TlSeS (P21/c, monoclinic) by LDA -> ΔE_f -0.1 eV/atom
ordered Mg0.5Zn0.5Ti (P4mm, tetragonal) by MACE-MPA-0 (machine-learned potential) (remark: doubtful: it relaxed to a cell whose proportions differ from the given one's by over 8%) -> ΔE_f -0.1 eV/atom
B19 MoIr (Pmma, orthorhombic) by PBEsol -> ΔE_f -0.3 eV/atom
MoCo2 (Fd-3m, cubic) by SevenNet-0 (machine-learned potential) -> ΔE_f -0.1 eV/atom
LaAuGe2 (R-3m, rhombohedral) by PBEsol -> ΔE_f -0.6 eV/atom
BaPdH2 (R-3m) by PET-OMat-S (machine-learned potential) -> ΔE_f -0.5 eV/atom
Y6PO12 (R-3, rhombohedral) by PBEsol -> ΔE_f -3.2 eV/atom
YAu2As2 (P-3m1) by r2SCAN -> ΔE_f -0.6 eV/atom